According to r2SCAN, the O site occupied by N in a stack of amorphous HfO$_{2}$ between two TiN(001) contacts (8.6 angstrom from the electrode's outer atomic plane at interface no. 1, inside non-crystalline HfO$_{2}$, bonding partners 3 Hf, 8.6×10¹³ per square centimetre) (remark: one site in one model; not checked against measurements) has an E^f at E$_{F}$ of the metal electrode, vs. N$_{2}$ and O$_{2}$ molecules of 3.10 eV.